Computed values

a-In–Ga–Zn–O with cation ratio In:Ga:Zn = 3:2:1, In atom (neighbours O at 2.07, 2.09, 2.14, 2.14 and 2.23 Å; nearest metal Ga at 3.11 Å; 4.77 Å from the defect) at an O vacancy (charge +1; the missing O was bonded to 1 In, 1 Ga and 2 Zn; nearest metals Ga at 1.9 Å, Zn at 2.2 Å, Zn at 2.2 Å, In at 2.4 Å and In at 3.5 Å) by HSE06 on r²SCAN geometries (remark: not checked against measurements; a learned potential made the glass; it may ionize in a larger cell; this method's Ga and In couplings were 30 to 70% too small in two measured radicals; the isotropic part lacks core polarization; this form is never the stable one in HSE06) -> isotropic hyperfine constant A_iso of ¹¹⁵In 87.0 MHz, weakest principal hyperfine coupling to the indium-115 nucleus 83.0 MHz, principal ¹¹⁵In hyperfine coupling constant of intermediate magnitude 84.0 MHz, ¹¹⁵In HFCC (largest-magnitude principal component) 96.0 MHz
amorphous HfO2 with 6.7 OH groups/nm², I atom (bonded to Hf; accepting an H bond from O; one of 3 alike) of intact adsorbed HfI4, surface coverage 0.84 nm⁻² by r²SCAN ΔSCF on r²SCAN+rVV10 geometries (remark: not checked against measurements; one small patch, and a learned potential made the glass) -> I 3d5/2 core-level shift with respect to Hf-bound I in gaseous HfI4 -2.83 eV, initial-state part of BE(I 3d5/2) − BE(3d5/2 of Hf-bonded I in HfI4 gas) -1.94 eV, final-state component ΔE_final of the I 3d5/2 shift from I bonded to Hf in HfI4 gas -0.89 eV